intermetallic Pt7Zn (No. 225) was studied in r2SCAN (remark: doubtful), where its N(E) within ~0.2 eV of EF equals 1.001 states/eV per atom.